Within r²SCAN+rVV10, the band of the bend of SiH bonded to three Si (4 modes per cell) at the reacting site before the step BH3(g) → BH2* + H* (at two bonded surface atoms (bare Si and bare Si)) on H-terminated Si(110) (apart from the reaction site) (in-plane cell area of 1.3 nm²) (remark: not checked against measurements; this method's intensities are noisy on Si and Ge, and weak ones by twofold or more) is found to have an IR intensity per cell with the field normal to the surface of 2.1 km/mol.